DFT results

According to r²SCAN, a (11-20)-oriented surface of MgCd2Sn2Se5 [R3m] (4.1 Å slab) (remark: doubtful: it includes the strain energy of another functional's geometry) has a γ_surf of 0.16 J/m². At the HSE06 level, a (110)-oriented surface of CrRh2Te4 [C2/m] (7.5 Å slab) (remark: doubtful: it includes the strain energy of another functional's geometry) shows a γ_surf of 0.69 J/m². At the PBEsol level, the (110) surface of CaBiO2I [Cmcm] (5.2 Å film) shows a γ_surf of 0.62 J/m². At the HSE06 level, the (110) surface of ZrTiPdIn [P4mm] (6.4 Å film) (remark: doubtful: it includes the strain energy of another functional's geometry) shows a γ_surf of 1.36 J/m². At the HSEsol level, the (11-20) surface of Pd2AuCuSn4 [P-3m1] (10.3 Å film) (remark: doubtful: it includes the strain energy of another functional's geometry) shows a γ_surf of 1.06 J/m². According to PBEsol, a (100)-oriented surface of CdHg2Zn2Se5 [Imm2] (8.3 Å slab) has a γ_surf of 0.28 J/m². According to HSE06, a (110)-oriented surface of Mg5La4Y [P4/mmm] (11.0 Å slab) (remark: doubtful: it includes the strain energy of another functional's geometry) has a γ_surf of 0.86 J/m². According to HISS, a (100)-oriented surface of BeCdSe2 [Pmn21] (9.7 Å slab) (remark: doubtful: it includes the strain energy of another functional's geometry) has a γ_surf of 0.32 J/m². According to r²SCAN, a (010)-oriented surface of FeCo5 [Cmmm] (10.5 Å slab) has a γ_surf of 2.53 J/m². At the HSE06 level, a (101)-oriented surface of CaHf4Zn5 [P4/mmm] (13.0 Å slab) (remark: doubtful: it includes the strain energy of another functional's geometry) shows a γ_surf of 1.72 J/m². According to r2SCAN+rVV10, a (11-20)-oriented surface of MoZnInF6 [P312] (8.2 Å slab) (remark: doubtful: it includes the strain energy of another functional's geometry) has a γ_surf of 0.61 J/m². At the HSE06 level, a (100)-oriented surface of K2NaNbSe4 [I-42m] (8.0 Å slab) (remark: doubtful: the cells may differ in a second way, such as a distortion that only some of them made, so their differences needn't come from the stated change) shows a γ_surf of 0.15 J/m². According to PBEsol, a (100)-oriented surface of ordered Ge0.5Si0.5C [Ama2] (5.3 Å slab) has a γ_surf of 0.65 J/m². According to r²SCAN, a (100)-oriented surface of Si2C [I-4m2] (8.1 Å slab) has a γ_surf of 1.63 J/m². At the HSE06 level, a (100)-oriented surface of Pd3Au8 [C2/m] (8.6 Å slab) (remark: doubtful: it includes the strain energy of another functional's geometry) shows a γ_surf of 1.22 J/m². According to HSE06, a (11-20)-oriented surface of NbCuSe2 [P63mc] (7.0 Å slab) (remark: doubtful: it includes the strain energy of another functional's geometry) has a γ_surf of 0.95 J/m².